Computed values

Calculations on strontium zirconium lead oxide (Sr2ZrPbO6) (space group No. 127) with SCAN (remark: doubtful) yield a hole eff. mass (directional harmonic avg.) of 4.512 m0.